When RbPt2S3 (space group R-3m) is calculated with GGA-PBE, the volume is 25 Å³/atom.
We ran r²SCAN on MnIr2 (space group Pnma) and found that its volume is 14 Å³/atom.
When LiNbBr6 (space group R-3) is calculated with r2SCAN+D4, the volume is 28 Å³/atom.
When Ba8Hg2O7I2 (space group C222) is calculated with r²SCAN, the volume is 31 Å³/atom.